{"compound": "anatase hafnia", "method": "GGA-PBE", "energy relative to the Pca21 phase [meV/atom]": -34.60}